DFT results

| formula | symmetry | case | functional | result |
|---|---|---|---|---|
| tetragonal KRuO2F | I41/a | - | r2SCANh | average volume per atom 14 Å³ per atom |
| monoclinic manganese(III) arsenate | C2/c | transition: Curie | r2SCAN fit to orders | θCW (fit to energies of magnetic configurations) 33 K; width of the magnon spectrum from mapping the energies of magnetic orders onto a spin model 8 meV; spin wave stiffness coefficient from exchange constants fitted to spin configurations 13 meV Å² |
| monoclinic Cs2CrS2F4 | C2/m | - | r2SCAN+rVV10 | formation enthalpy -2.3 eV/atom |
| trigonal NaV2F6 | P-31m | - | r2SCAN+rVV10 | formation enthalpy -3.2 eV/atom |